compound	space group	functional	result
MoFe4Al3	P4/mmm	r2SCAN meta-GGA	maximum integrated spin magnetization within an atomic sphere 2.29 μB; energy difference E_non-AM − EAM between the most stable non-altermagnetic and altermagnetic orders -51 meV per magnetic atom
Sc6C3Se2	No. 12	r2SCAN meta-GGA	magnetization M 0.1 μ_B/atom
Nb8W	I4/mmm	r2SCAN meta-GGA	width of the hyperbolic frequency range 0.00 eV; average interband ε₂ between 800 and 2500 nm 18
K3AuH2	P21/m	r²SCAN+rVV10	ΔE_hull 87 meV atom⁻¹; cohesion energy 2.09 eV per atom; calculated density 3.32 g/cm3; heat of formation with spin-orbit effects included -0.188 eV per atom